Computed values

HSE06+BSE run on ordered Ca2Si0.5Ge0.5O4 (space group No. 65) finished: refractive index at 589 nm with excitons = 1.971
HSE06+BSE run on KMgCuSe2 (space group P2/c) finished: refractive index at 589 nm with excitons = 2.445